Simulation summary

crystal & space group & case & method & remark & result & lab value \\
\hline
Ti2Nb(001) surface & I4/mmm & film thickness 17.5 Å & PBEsol & - & calculated band gap 0.00 eV & bulk Ti2Nb (phase not stated): band gap 0 eV (a metal, no gap) \\
Y2NiPd7P4 & C2/m & well-separated dopants & r2SCAN & - & density of states within about 0.4 eV of the Fermi level 0.394 states/eV per atom; interaction energy of the pair (negative for attraction) -0.078 eV & - \\
In2AlF6 & C2/m & - & HSE06 & - & density of states within about 0.2 eV of the Fermi level 0.046 states/eV per atom & - \\
ZrCoNi5Si6 & Cmm2 & - & MACE-MPA-0 (machine-learned potential) & - & highest zone-centre vibration of the computed cell 439.5 cm⁻¹; energy of mixing from ZrCo6Si6 and ZrNi6Si6 in the P6/mmm structure -4.538 meV/atom & - \\
NaTlSbCl6 & P312 & Tl_{i}^{×} center, 27-atom host supercell & PBEsol & - & density of states within about 0.4 eV of the Fermi level 0.037 states/eV per atom & - \\
SrPtSb & P-6m2 & (11-20) surface, 9.0 Å film & LDA & - & work function 4.02 eV & - \\
PtPdTe2Se2 & P21/c & - & TASK & - & calculated band gap 0.00 eV & - \\
Ti2Se3 & R-3 & - & r2SCAN & - & density of states within about 0.4 eV of the Fermi level 0.652 states/eV per atom & - \\
Na3SbO4 & P4122 & - & HSE06 & - & calculated band gap 4.14 eV & - \\
Ti3C2Si MAX phase & - & - & r2SCAN+D3(BJ)-ATM & - & density of states within about 0.4 eV of the Fermi level 0.294 states/eV per atom & - \\
TiCl2 (titanium(II) chloride) & R3m & ultrathin sheet, 1L & r2SCAN+rVV10 & - & mean electron effective mass 1.84 m_e & - \\
Ce3InC & R-3m & - & PBEsol & - & density of states within about 0.4 eV of the Fermi level 3.002 states/eV per atom; spin polarisation near the Fermi level 32.15 %; largest spin moment on one atom 0.384 μB & - \\
HfCrRuAl(110) surface & F-43m & film thickness 11.0 Å & PBEsol & - & largest spin moment on one atom 3.078 μB & - \\
AsP5 & Cm & sheet, 2 layers & HSE06+D3 & doubtful & ionization energy 5.35 eV & - \\
Cs3Na3As2 & R-3m & - & LDA & - & calculated gap between filled and empty levels 0.140 eV & - \\
TiIrCoAl(110) surface & P4mm & film thickness 4.3 Å & SG4 & doubtful: it includes the strain energy of another functional's geometry & surface energy 2.14 J/m2 & - \\
YRh3Cu2 & P6/mmm & v_{Y}^{×} center, 36-atom supercell, referenced to the pure elements & r2SCAN & - & formation energy 5.56 eV & - \\
rock-salt cadmium(II) selenide & - & Te_{Cd} center, 1 in every 16 substituted & PBEsol & - & density of states within about 0.4 eV of the Fermi level 0.147 states/eV per atom & - \\
Sn2GeS2Se4 & C2/m & - & rVV10 & - & lowest optical phonon at the zone centre (negative if imaginary) 40.94 cm⁻¹ & - \\
ZnSbI & C2/c & Ag_{Zn} center, 1 in every 10 substituted & r2SCAN+D3(BJ) & - & substitution energy 0.85 eV & - \\
HfZrPtSe6 & P3m1 & - & r2SCAN+rVV10 & - & calculated widest gap near the Fermi level 0.290 eV; calculated gap between filled and empty levels 0.290 eV & - \\
Ti4PdS8 & C2/m & Br substituting for S (site 1 of 3), 1 in 16 & r2SCAN & - & density of states within about 0.4 eV of the Fermi level 0.415 states/eV per atom & - \\
Ca2AlSi & Amm2 & - & r2SCAN+D3(BJ)-ATM & - & formation energy -0.48 eV/atom & - \\
In2Ga2Al3Sb7 & P1 & v_{In}^{×} center (site 1 of 2), 28-atom host supercell & r2SCAN & doubtful: the moment doesn't fit the electron count, so bands are partly filled on this k-mesh & net spin moment of the cell 0.509 μB; largest spin moment on one atom 0.192 μB & - \\
CrAsSe & P213 & v_{Cr}^{×} center, 24-atom host supercell & HSE06 & - & calculated widest gap near the Fermi level 0.952 eV; calculated gap between filled and empty levels 0.952 eV; net spin moment of the cell 18 μB; largest spin moment on one atom 3.197 μB & - \\
Pd5PtAl2 & I4/mmm & - & r2SCAN & - & bulk modulus 194 GPa & - \\
BaSrPtSi(11-20) surface & R3m & film thickness 10.7 Å & HSE06 & - & density of states within about 0.2 eV of the Fermi level 0.623 states/eV per atom & - \\
Sr4Ca3Zn2(010) surface & C2/m & film thickness 6.3 Å & HSE06 & - & work function 2.76 eV & - \\
Pt2BiTe3 & P-3m1 & Pt_{Te}^{×} center, 36-atom host supercell & HSE06 & - & density of states within about 0.4 eV of the Fermi level 0.320 states/eV per atom & - \\
Ca3MgN & Pm-3m & Pb_{Mg} center, 1 in every 8 substituted & vdW-DF-cx & doubtful: it includes the strain energy of another functional's geometry & substitution energy -1.95 eV & - \\
LaIr6Sn4 & P-6m2 & v_{Sn}^{×} center (9-fold site), 33-atom host supercell & r2SCAN & - & density of states within about 0.4 eV of the Fermi level 0.602 states/eV per atom & - \\
YCo9Si2 & I41/amd & As_{Si} center, 1 in every 4 substituted & PBEsol & - & density of states within about 0.4 eV of the Fermi level 1.205 states/eV per atom; spin polarisation near the Fermi level -39.21 %; net spin moment of the cell 17.98 μB; largest spin moment on one atom 1.120 μB & - \\